| crystal | system | functional | remark | result |
|---|---|---|---|---|
| amorphous SiO2 with 4.1 OH per nm² | reaction O-H* + Ru(tmm)(CO)3 → O-Ru(CO)3(tmm·H)* (Ru(tmm)(CO)3 = tricarbonyl(trimethylenemethane)ruthenium) at a full inhibitor layer of 1,2,4-triazole (bound by triazole + OH* → C2H2N3* + H2O; 3.4 per nm²), less one molecule per cell,, 1.45 nm² cell | rev-vdW-DF2//r2SCAN+rVV10 | not checked against measurements; one patch of a glass that a learned potential made; the slab has a lower form | transition-state energy (relative to the separated reactants) 0.95 eV; activation barrier (from the adsorbed state) 1.56 eV; shift of the transition-state energy by the inhibitor (inhibited less uninhibited surface, each at its best site) 0.72 eV; reaction energy (from the separated reactants to the adsorbed products) -0.19 eV |
| the gas-phase dissociative electron attachment e⁻ + GeMeF2 → GeF2⁻ + CH3 | - | CCSD(T)//ωB97X-D3(BJ) | not checked against measurements | thermochemical threshold energy at 0 K 0.27 eV |